Compound, Symmetry, Method, Remark, Result
Bi3ScS6, "P2_1/m, no. 11", r2SCAN + SOC, "The undoped crystal's own electrons and holes change the coefficient by 10 μV/K or more up to 10¹⁹ per cm³ at 900 K, and the second set's often at heavier doping and lower temperature too. Those values hang on the gap, and on giving electrons and holes the same relaxation time. r2SCAN usually makes a gap too narrow. HSE06 gives these bands a gap of 1.07 eV", Seebeck coefficient at zero doping and T = 600 K -170 uV/K; Seebeck coefficient at zero doping and T = 900 K -114 uV/K
Ag2SiTe3, "Cmc2_1, no. 36", HSE06 + SOC, -, Seebeck coefficient along a at zero doping and T = 600 K -476 uV/K; Seebeck coefficient along a at zero doping and T = 900 K -220 uV/K; intrinsic Seebeck coefficient along the b axis at 600 K -17 uV/K; intrinsic Seebeck coefficient along the b axis at 900 K 111 uV/K; undoped c-axis Seebeck coefficient at 600 K 83 uV/K; undoped c-axis Seebeck coefficient at 900 K 86 uV/K
Zn2VN3, "Cmc2_1, no. 36", r2SCAN + SOC, -, Seebeck coefficient at zero doping and T = 900 K -150 uV/K
SrAgAs, P63/mmc, HSE06 + SOC, -, Seebeck coefficient at zero doping and T = 300 K -274 uV/K; Seebeck coefficient at zero doping and T = 600 K -159 uV/K; Seebeck coefficient at zero doping and T = 900 K -88 uV/K
Sr5Te4Se, "I4/mmm, no. 139", r2SCAN + SOC, -, Seebeck coefficient at zero doping and T = 900 K -406 uV/K
γ-PdCl2, "P2_1/c, no. 14", r2SCAN + SOC, "The undoped crystal's own electrons and holes change the coefficient by 10 μV/K or more up to 10¹⁸ per cm³ at 600 K and up to 10¹⁹ at 900 K, and the second set's often at heavier doping and lower temperature too. Those values, of which some even have their sign reversed, hang on the gap, and on giving electrons and holes the same relaxation time. r2SCAN usually makes a gap too narrow. HSE06 gives these bands a gap of 2.08 eV", intrinsic thermopower along the most conductive direction at 600 K -454 uV/K; intrinsic thermopower along the most conductive direction at 900 K -343 uV/K; Seebeck coefficient S of the undoped material at 600 K along the axis of second-highest conductivity 14 uV/K; Seebeck coefficient S of the undoped material at 900 K along the axis of second-highest conductivity -389 uV/K; intrinsic thermopower along the third most conductive direction at 600 K -468 uV/K; intrinsic thermopower along the third most conductive direction at 900 K -47 uV/K
GaAl2Te3, C2/m, r2SCAN + SOC, -, intrinsic thermopower along the most conductive direction at 900 K -102 uV/K; Seebeck coefficient S of the undoped material at 900 K along the axis of second-highest conductivity -500 uV/K; intrinsic thermopower along the third most conductive direction at 900 K -74 uV/K
Al2SiTe, I-42d, r2SCAN + SOC, "The undoped crystal's own electrons and holes change the coefficient by 10 μV/K or more up to 10¹⁸ per cm³ at 900 K, and the second set's often at heavier doping and lower temperature too. Those values hang on the gap, and on giving electrons and holes the same relaxation time. r2SCAN usually makes a gap too narrow. HSE06 gives these bands a gap of 1.45 eV", Seebeck coefficient along a at zero doping and T = 600 K -204 uV/K; Seebeck coefficient along a at zero doping and T = 900 K -138 uV/K; undoped c-axis Seebeck coefficient at 600 K 90 uV/K; undoped c-axis Seebeck coefficient at 900 K 112 uV/K